First-principles data

PdPt4Ag3 (Amm2)
functional: HSE06
remark: doubtful: it includes the strain energy of another functional's geometry
energy of mixing from Pt5Ag3 and Pd5Ag3 in the Amm2 structure: -5.646 meV/atom